When the (102) surface plane of MnFeSi₂ (P2₁) is calculated with r²SCAN, the work function φ is 4.45 eV.
When the (100) surface plane of Sc₆Ni₂Rh (Immm) (treated as non-magnetic) is calculated with r²SCAN, the work function φ is 2.90 eV.